## NiCu2O4 (space group C2/m)
r²SCAN+U results
remark: has imaginary modes
most negative phonon frequency: -103 cm^-1
max. phonon frequency: 706 cm^-1
highest long-wavelength LO phonon frequency ω_LO: 695 cm^-1

## Ga3CuAs2Te2 (space group P-4m2), hole transport
r²SCAN + spin-orbit coupling results
remark: The undoped crystal's own electrons and holes change the coefficient by 10 μV/K or more up to 10¹⁹ per cm³ at 600 K and up to 10¹⁹ at 900 K, and the second set's often at heavier doping and lower temperature too. Those values, of which some even have their sign reversed, hang on the gap, and on giving electrons and holes the same relaxation time. r2SCAN usually makes a gap too narrow. HSE06 gives these bands a gap of 0.80 eV
maximum power factor per unit relaxation time (PF/τ) at 300 K: 11 ×10¹⁰ W/(m K² s)
maximum power factor per unit relaxation time (PF/τ) at 600 K: 33 ×10¹⁰ W/(m K² s)
maximum power factor per unit relaxation time (PF/τ) at 900 K: 53 ×10¹⁰ W/(m K² s)

## SrAg2Ge2 (space group I4/mmm)
r2SCAN results
remark: without LO-TO splitting
highest phonon wavenumber at q = 0 (without LO–TO splitting): 223 cm^-1

## SnAg2SrSe2S2 (space group C2), negative charge carriers (e⁻)
r²SCAN + spin-orbit coupling results
remark: The undoped crystal's own electrons and holes change the coefficient by 10 μV/K or more up to 10¹⁸ per cm³ at 600 K and up to 10¹⁹ at 900 K, and the second set's often at heavier doping and lower temperature too. Those values hang on the gap, and on giving electrons and holes the same relaxation time. r2SCAN usually makes a gap too narrow. HSE06 gives these bands a gap of 0.83 eV
maximum power factor per unit relaxation time (PF/τ) at 300 K: 4.8 ×10¹⁰ W/(m K² s)
maximum power factor per unit relaxation time (PF/τ) at 600 K: 11 ×10¹⁰ W/(m K² s)
maximum power factor per unit relaxation time (PF/τ) at 900 K: 13 ×10¹⁰ W/(m K² s)

## filled skutterudite Fe4UP12
r2SCAN results
computed direct band gap: 0.45 eV
computed fundamental gap including spin–orbit effects: 0.35 eV
experiment: band gap 0.05 eV (filled skutterudite, single crystal, transport gap from exp(Eg/2kT) fit, resistivity vs temperature)

## In2TeSe2 (space group I41md)
HSE06 results
high-frequency dielectric constant ε_∞: 5.76
refr. index: 2.40
double refraction: 0.069
below-bandgap Fresnel reflectance: 0.170
optical polarizability: 24.8 Å³ per formula unit

## Ba2Ca2Cu3HgO8 (space group P4/mmm)
r2SCAN results
Δa/a_0 in percent at a ΔV/V_0 of 1%: 0.23
percent change in lattice parameter c per 1% change in volume: 0.54

## NiYGe3 (space group Cmmm)
r2SCAN results
square root of the a-axis mean-square displacement of Ge at 298 K: 0.088 Å
u_rms(Ge) along b at 298 K: 0.068 Å
298 K rms displacement ⟨u_c²⟩^(1/2) of germanium atoms: 0.098 Å

## WScN3 (space group R3c)
r2SCAN results
total (electronic + ionic) dielectric constant: 67.4

## IrSb (space group P63/mmc)
r2SCAN results
T_c (μ* = 0.10): 5.2 K
T_c (μ* = 0.16): 3.3 K

## Ga2InSb3 (space group Cc)
HSE06 + spin-orbit coupling results
intrinsic σ/τ at 300 K: 0.00032 ×10¹⁸ per Ω m s
intrinsic σ/τ at 600 K: 0.043 ×10¹⁸ per Ω m s
intrinsic σ/τ at 900 K: 0.27 ×10¹⁸ per Ω m s

## Sc3IrC4 (space group Immm)
r2SCAN results
Δa/a_0 in percent at a ΔV/V_0 of 1%: 0.51
percent change in lattice parameter b per 1% change in volume: 0.19
percent change in lattice parameter c per 1% change in volume: 0.30

## Ti8ON7 (space group Fm-3m)
r2SCAN results
electron–phonon coupling constant λ: 0.66
partial λ of the lowest three phonon branches relative to λ_tot: 13 %
superconducting transition temperature: 8.3 K
anisotropic T_c: 8.8 K
superconducting transition temperature from the McMillan formula: 9.0 K
Allen–Dynes T_c: 9.3 K

## SnBeAg2S4 (space group I-42m)
r2SCAN results
average volume per atom: 21.1 A^3/atom

## La2GeMoO8 (space group I-4), hole transport
HSE06 + spin-orbit coupling results
Seebeck coefficient (1e+18 cm⁻³ doping, 900 K): 862 μV/K
Seebeck coefficient (1e+19 cm⁻³ doping, 900 K): 664 μV/K
Seebeck coefficient (1e+20 cm⁻³ doping, 900 K): 466 μV/K
Seebeck coefficient (1e+21 cm⁻³ doping, 900 K): 267 μV/K

## ordered AlSb0.75As0.25 (space group P-43m)
r²SCAN + spin-orbit coupling results
remark: The undoped crystal's own electrons and holes change the coefficient by 10 μV/K or more up to 10¹⁸ per cm³ at 900 K, and the second set's often at heavier doping and lower temperature too. Those values hang on the gap, and on giving electrons and holes the same relaxation time. r2SCAN usually makes a gap too narrow. HSE06 gives these bands a gap of 1.23 eV
number density of carriers of each sign without doping at 600 K: 1.3e+15 cm⁻³
number density of carriers of each sign without doping at 900 K: 7.3e+16 cm⁻³